Computed values

Within r2SCAN+rVV10, the band of the O-H stretch of hydrogen-bonded OH bonded to Si (one mode per cell) at the reacting site before the step O-MoCl4* + BEt3 → O-MoEtCl3* + BEt2Cl (earlier: MoCl5 binds at O-H and loses Cl as HCl) on α-cristobalite SiO2(101) with 4.9 single silanols per nm² (1.6 nm² cell) (remark: not checked against measurements) is found to have an IR intensity per cell from the dynamic dipole normal to the surface of 79 km/mol.

Within DFT-PBEsol, the band of the bend of SiH bonded to three Si (4 modes per cell) at the reacting site after the step AsH3(g) → AsH2* + H* (at two bonded surface atoms (bare Ge and bare Ge)) on otherwise H-covered Si(110) (1.3 nm² cell) (remark: not checked against measurements; the product may have lower forms; rough, from few k-points) is found to have an IR intensity per cell summed over both in-plane directions of 1200 km/mol.

The band of the Zr-F stretch of F bonded to two Zr (mixed with the antisymmetric Zr-F stretch of F bonded to three Zr; the higher in wavenumber of 2 such; 8 modes per cell) on fluorinated monoclinic ZrO2(-111), with 18.0 F per nm² (supercell cross-section 1.3 nm²) was studied in DFT-PBEsol (remark: not checked against measurements; less sure, as it couples to atoms that were held), where its IR intensity per cell from the dynamic dipole normal to the surface equals 59 km/mol.

Within DFT-PBEsol, the band of the antisymmetric N-C stretch of CH3 bonded to N (2 modes per cell) at the reacting site after the step N-H* + Hf(NMe2)4 → N-Hf(NMe2)3* + HNMe2 on β-Si<sub>3</sub>N<sub>4</sub>(0001) with NH<sub>2</sub> and NH coverages of 6.0 and 6.0 nm⁻² (supercell cross-section 1.5 nm²) (remark: not checked against measurements; the product may have lower forms) is found to have an IR intensity per cell from the dynamic dipole normal to the surface of 13 km/mol.

Within rev-vdW-DF2, the band of the symmetric Si-Cl stretch of Cl bonded to Ru and Si (mixed with the Ru-Si stretch of Si bonded to three Cl and Ru; one mode per cell) at the reacting site after the step SiCl4 → SiCl3* + Cl* on Ru(0001) with no preadsorbed species (supercell cross-section 1.0 nm²) (remark: not checked against measurements; the product may have lower forms) is found to have an IR intensity per cell from the dynamic dipole normal to the surface of 1.0 km/mol.

The band of the O-H stretch of OH bonded to two Zn (one mode per cell) at the reacting site before the step O-H* + WF6 → O-WF5* + HF on amorphous InGaZnO<sub>4</sub> with 6.9 OH/nm² (supercell cross-section 1.2 nm²) was studied in DFT-PBEsol (remark: not checked against measurements; one small patch, and a learned potential made the glass), where its IR intensity per cell from the dynamic dipole normal to the surface equals 15 km/mol.

Within r2SCAN+rVV10, the band of the antisymmetric C-H stretch of CH2 bonded to C and Ir (one mode per cell) at the reacting site before the step Et* + H* → C2H6 (earlier: C2H6 dissociates at a bond to H) on Ir(111) with no preadsorbed species (supercell cross-section 1.0 nm²) (remark: not checked against measurements) is found to have an IR intensity per cell from the dynamic dipole normal to the surface of 0.1 km/mol.

The band of the wag of PH2 bonded to Ge (one mode per cell) at the reacting site after the step PH3(g) → PH2* + H* (at the two atoms of one dimer (bare Ge and bare Ge)) on adsorbate-free Ge(001)-(2x1) (supercell cross-section 2.6 nm²) was studied in rev-vdW-DF2 (remark: not checked against measurements; the product may have lower forms), where its IR intensity per cell from the dynamic dipole normal to the surface equals 1.2 km/mol.